Simulation summary

4H-SiC, substitutional P on the C site, lowest-energy structure taken separately for each charge / DD-r²SCAN (remark: not checked against measurements) / minimum principal component of the elastic dipole tensor, charge state +1, Fermi level at the valence band maximum (positive for expansion) 14.1 eV / elastic dipole tensor, middle principal component, q = +1, EF at VBM, positive if the defect expands the lattice 18.4 eV / P1 in the +1 charge state for EF = Ev (elastic dipole principal values ordered P1 ≥ P2 ≥ P3, positive for dilatation of the crystal) 18.4 eV
wurtzite AlN (space group P63mc), Ti on Al's site, in its lowest form at each charge / r²SCAN (remark: not checked against measurements) / minimum principal component of the elastic dipole tensor, charge state -1, Fermi level at the valence band maximum (positive for expansion) -1.0 eV / elastic dipole tensor, middle principal component, q = -1, EF at VBM, positive if the defect expands the lattice 15.4 eV / P1 in the -1 charge state for EF = Ev (elastic dipole principal values ordered P1 ≥ P2 ≥ P3, positive for dilatation of the crystal) 15.4 eV
monoclinic HfO2, Hf monovacancy next to substitutional Si on the Hf site, at the energy minimum of the migration path / r²SCAN (remark: a rival form or path lies close; not checked against measurements) / minimum principal component of the elastic dipole tensor, charge state -4, Fermi level at the valence band maximum (positive for expansion) 5.0 eV / elastic dipole tensor, middle principal component, q = -4, EF at VBM, positive if the defect expands the lattice 7.9 eV / P1 in the -4 charge state for EF = Ev (elastic dipole principal values ordered P1 ≥ P2 ≥ P3, positive for dilatation of the crystal) 23.7 eV
Si, Be interstitial, lowest-energy structure taken separately for each charge / HSE / minimum principal component of the elastic dipole tensor, charge state +1, Fermi level at the valence band maximum (positive for expansion) 0.0 eV / elastic dipole tensor, middle principal component, q = +1, EF at VBM, positive if the defect expands the lattice 0.0 eV / P1 in the +1 charge state for EF = Ev (elastic dipole principal values ordered P1 ≥ P2 ≥ P3, positive for dilatation of the crystal) 8.4 eV